DFT results

PET-MAD-S 1.6 (machine-learned potential) gives tetragonal Li2SrGeS4 (No. 121) (+1.6% biaxial (001) strain at constant perpendicular cell length) an energy relative to the unstrained structure of 3.675 meV/atom and a mean in-plane stress (negative in compression) of 1.678 GPa.
PET-MAD-S 1.6+D3(BJ) (machine-learned potential) predicts that Cd7S5Se2 (R3m) has an arithmetic mean of the Voigt and Reuss shear moduli of 14.43 GPa, an E_VRH of 40.01 GPa, a stiffness matrix element C11 of 84.29 GPa, a stiffness matrix element C12 of 49.36 GPa, a stiffness matrix element C13 of 43.51 GPa and a stiffness matrix element C33 of 88.58 GPa.
PBEsol predicts that orthorhombic GaAl2B2As5 (No. 44) (uniaxial [100] strain of -1%) (remark: doubtful: the gap is so narrow that the bands may be inverted) has a direction-averaged hole mass mh (harmonic mean) of 0.234 m_e.
LDA predicts that PtAuSi2 (P21/m) has a density of electronic states g(E) within roughly 0.2 eV on either side of the Fermi level of 0.309 states/eV per atom.